{"compound": "α-In2Se3-type monolayer of AlInSe3 (Se-Al-Se-In-Se from the bottom)", "system": "initialized polar with the tetrahedrally coordinated metal underneath the octahedrally coordinated one, then relaxed", "method": "r²SCAN+rVV10", "remark": "not checked against measurements; another form is lower than the polar one", "shortest aluminum–selenium distance for 4-coordinate aluminum [angstrom]": 2.30, "longest Al-Se distance for 4-coordinate Al [angstrom]": 2.49, "shortest indium–selenium distance for 6-coordinate indium [angstrom]": 2.64, "longest In-Se distance for 6-coordinate In [angstrom]": 2.85}